DFT results

CeCI (space group C2/m, No. 12); r2SCAN+rVV10; cell volume per atom: 26.5 A^3/atom